Calculated properties

With HSE06 hybrid DFT, we obtain for a Ca substitutional on In (CaIn) in indium antimonide-I a closest calcium–antimony distance, charge state 0 of 2.98 Å, a Δr(Ca) from the lattice site, q = 0 of 0.78 Å, a closest calcium–antimony distance, charge state -1 of 3.02 Å and a Δr(Ca) from the lattice site, q = -1 of 2.37 Å.